Computed values

- bare monoclinic HfO2(001), Cl atom (bonded to 2 Hf of the surface) of reacted SiCl4 (split into Cl3Si (on Hf and O) and Cl (on Hf)), coverage 0.95 per nm²: r2SCAN+rVV10 (remark: the surface is metastable, as it has a lower form; includes a rearrangement of the slab; other products may be lower) shortest adsorbate–surface Cl–Hf distance 2.58 Å, largest Cl(adsorbate)–Hf(surface) bond distance 2.68 Å, z − z(top heavy atom of the adsorbate-free surface) 0.3 Å